First-principles data

Q: What does PET-MAD-S 1.6 (machine-learned potential) give for In₃Al₂P₄Bi (R3m, No. 160)?
A: The lowest q = 0 optical phonon frequency ν_opt (minus sign if imaginary) is 33.44 cm^-1.

Task: estimate the GFN1-xTB (tight binding) result for 1T-NbSe₂ (uniaxial ε_[11̄00] = +1.5%, ε_⊥ = 0).
Answer: lowest q = 0 optical phonon frequency ν_opt (minus sign if imaginary) 96.19 cm^-1

Task: estimate the LDA result for Sn₃TeSe₅ (R3, No. 146) (under biaxial strain of +1.5% in the (0001) plane).
Answer: lowest q = 0 optical phonon frequency ν_opt (minus sign if imaginary) 57.08 cm^-1

Q: What does SevenNet-l3i5 (machine-learned potential) give for HfPb₂GeO₈ (Cmm2, No. 35)?
A: The lowest q = 0 optical phonon frequency ν_opt (minus sign if imaginary) is 67.06 cm^-1.

Q: What does PET-OMat-S (machine-learned potential) give for Nb₂S₅ (C2/c, No. 15)?
A: The lowest q = 0 optical phonon frequency ν_opt (minus sign if imaginary) is 45.40 cm^-1.

Task: estimate the PET-OMAD-S (machine-learned potential) result for In₃AuP₄ (I4̄2m, No. 121).
Answer: lowest q = 0 optical phonon frequency ν_opt (minus sign if imaginary) 51.48 cm^-1

Q: What does r2SCAN+D3(BJ) give for wurtzite BeO (P63mc)?
A: The lowest q = 0 optical phonon frequency ν_opt (minus sign if imaginary) is 340.6 cm^-1, the mean electronic dielectric constant ε_∞ is 2.946, the n_avg (long-wavelength limit, mean over directions) is 1.716 and the birefringence (n_e − n_o) is 0.016.
In the lab, BeO (P63mc) shows an electronic permittivity of 2.9 (from n squared), a refractive index of 1.72 (hexagonal, at 589 nm) and a size of the birefringence of 0.015 (bromellite, at 589 nm).

Task: estimate the SevenNet-l3i5 (machine-learned potential) result for Co₃Al (Fm3̄m, No. 225).
Answer: lowest q = 0 optical phonon frequency ν_opt (minus sign if imaginary) 183.7 cm^-1

Task: estimate the SevenNet-0 (machine-learned potential) result for ZrPdNiAl (F4̄3m, No. 216).
Answer: lowest q = 0 optical phonon frequency ν_opt (minus sign if imaginary) 61.55 cm^-1

Task: estimate the PBEsol result for Zr₃Ti₆CN₂ (C2/m, No. 12) (under biaxial strain of +2.4% in the (001) plane).
Answer: lowest q = 0 optical phonon frequency ν_opt (minus sign if imaginary) 113.4 cm^-1

Q: What does r2SCAN give for SnSi₃ (Imm2, No. 44) (+0.8% strain applied along the [001] axis)?
A: The lowest q = 0 optical phonon frequency ν_opt (minus sign if imaginary) is 50.63 cm^-1.

Q: What does PBEsol give for MgTi₂Pd₃ (P4/mmm, No. 123)?
A: The lowest q = 0 optical phonon frequency ν_opt (minus sign if imaginary) is 79.18 cm^-1.

Q: What does MACE-MPA-0 (machine-learned potential) give for BaRh₂O₆ (P3̄1m, No. 162)?
A: The lowest q = 0 optical phonon frequency ν_opt (minus sign if imaginary) is 80.65 cm^-1.

Task: estimate the PBEsol result for Ca₂MgTe₂S (Immm, No. 71).
Answer: lowest q = 0 optical phonon frequency ν_opt (minus sign if imaginary) -148.5 cm^-1, mean electronic dielectric constant ε_∞ 6.675 and n_avg (long-wavelength limit, mean over directions) 2.584

Q: What does GFN1-xTB (tight binding) give for SiSn (P6₃mc, No. 186) (under biaxial strain of -2% in the (0001) plane)?
A: The lowest q = 0 optical phonon frequency ν_opt (minus sign if imaginary) is 21.64 cm^-1.

Q: What does PBEsol give for In₂GaAlSb₄ (Amm2, No. 38)?
A: The lowest q = 0 optical phonon frequency ν_opt (minus sign if imaginary) is 32.54 cm^-1, the lattice thermal conductivity (κ_xx + κ_yy + κ_zz)/3 at room temperature is 11.42 W/m·K and the isotopically pure lattice thermal conductivity κ_pure at room temperature, averaged over x, y and z is 11.50 W/m·K.